Computed values

[DFT (PBEsol)] Na2AgPO4 (space group I-42m): bulk modulus = 67 GPa
[mBEEF] Mg2Hf2Ti (space group I4/mmm): energy of formation = 0.01 eV per atom
[SevenNet-l3i5 (machine-learned potential)] CsKPdCl4 (space group Pmmm): energy of formation = -1.43 eV per atom
[DFT (PBEsol)] ScAlTa2O8 (space group P2/m): static permittivity = 51.6
[r2SCAN+D3(BJ)] TaPt2SSe5 (space group P3m1): lattice constant a = 3.614 Å, lattice constant c = 17.06 Å, density = 8.588 g/cm³, mean distance to the nearest neighbour = 2.513 Å, shortest distance from Se to its first shell of neighbours = 2.482 Å, longest distance from Se to its first shell of neighbours = 2.616 Å
[DFT-LDA] Cs2Li2HfSe4 (space group C222): mean electron mass = 0.94 electron masses
[DFT-LDA] Al5P2AsN2 (space group I-4m2): mean electron mass = 0.34 electron masses
[r2SCAN+D3(BJ)] cotunnite-type ZrO2 (space group Pnma) (remark: without LO-TO splitting): top optical phonon = 698 cm⁻¹ [experimental value: ZrO2 (monoclinic, P21/c): highest zone-centre phonon 757 cm⁻¹ (highest Raman-active mode, Raman spectroscopy)]